Computed values

According to r2SCAN on r2SCAN+rVV10 geometries, 2H-WSe2 (P63/mmc) with a substitutional Ta_W density of 5.0×10²⁰ cm⁻³ (3.12% of the W sublattice) (neutral dopants periodically arranged in the layered bulk, cell fixed to the undoped r2SCAN+rVV10 one, spin-orbit interaction omitted) (remark: not checked against measurements) has a change in VBM energy due to doping, with the host atom cores as reference of 0.056 eV, an unfolded weight at the valence band edge Ev of 97 %, a proportion of the VBM wavefunction residing on Ta of 3.1 %, a ΔEC on doping (host-core aligned) of 0.026 eV, a Bloch character retained by the conduction band edge of 98 % and a Ta contribution to the conduction band minimum of 0.7 %.

According to LAK on r2SCAN geometries, Si:Te (Fd-3m, 3.12 at.% substitutional, N_Te = 1.5×10²¹ cm⁻³) (periodic dopants in charge state q = 0, undoped lattice parameters from r2SCAN, w/o SOC) (remark: not checked against measurements) has a change in VBM energy due to doping, with the host atom cores as reference of -0.169 eV, an unfolded weight at the valence band edge Ev of 97 %, a proportion of the VBM wavefunction residing on Te of 5.5 %, a ΔEC on doping (host-core aligned) of -0.342 eV, a Bloch character retained by the conduction band edge of 71 % and a Te contribution to the conduction band minimum of 14 %.